Simulation summary

HSE06 run on ordered Hf0.5Zr0.5O2 in Pc, Ta(Hf)–Al(Hf) complex, polar orthorhombic phase, Hf and Zr in alternate (001) planes, charge -1, spin 1/2, about C1 symmetry, nucleus: Ta with 7 O at 1.97 to 2.34 Å, part of the defect and with the most spin (remark: transition-metal guests' couplings missed their lab check; the orbital term is left out, and may be large; the isotropic part lacks core polarization; in a test radical the isotropic part was over 25% off the all-electron value) finished: A_dip(¹⁸¹Ta) (A∥ = A_iso + 2A_dip) = -75.8 MHz
rev-vdW-DF2 run on bare β-Ga2O3(010), ordered monolayer of the thiol C6H6S (R-SH → RS* + H*, R = phenyl, H* on a surface anion), 1.46 molecules per nm², 1 per cell (remark: not checked against measurements; the uncoated surface has a lower, rebuilt form) finished: per-molecule reaction energy ΔEr (from the uncoated surface and gaseous reactant, ΔEr < 0 favorable) = -2.85 eV, areal reaction energy ΔE/A (uncoated surface and gas as reference, ΔE < 0 favorable) = -4.1 eV/nm²
r2SCAN molecular dynamics run on Sb2Te3, Sb recoil, tetradymite structure, PKA bonded to 6 Te, 140-atom supercell at 0 K, r2SCAN+rVV10 lattice, recoil along [-0.38 -0.62 1 0.15], 31° from the nearest bond direction, impact parameter 1.5 Å with the Te atom 2.6 Å ahead, single trajectory at 7.57 eV recoil energy finished: PE at 80.4 fs, referenced to the perfect lattice = 2.93 eV, PE at 116.24 fs, referenced to the perfect lattice = 4.88 eV, PE at 176.24 fs, referenced to the perfect lattice = 5.56 eV, PE at 258.74 fs, referenced to the perfect lattice = 5.11 eV, PE at 386.24 fs, referenced to the perfect lattice = 3.92 eV, PE at 573.74 fs, referenced to the perfect lattice = 3.87 eV
r2SCAN+rVV10 on rescaled r2SCAN geometries run on Ni2Si in Pnma, Ar(i) defect, Ar on the Si site with that Si pushed off-site, p(Ar) = 1 bar, provided no compound forms (remark: not checked against measurements; the whole cell distorts with the interstitial, so it may depend much on the cell's size; the small cell strains the interstitial, raising its energy) finished: base-10 logarithm of the solid solubility of argon at 100 °C in atoms per matrix atom = -157.8, base-10 logarithm of the solid solubility of argon at 400 °C in atoms per matrix atom = -90.5, base-10 logarithm of the solid solubility of argon at 800 °C in atoms per matrix atom = -59.2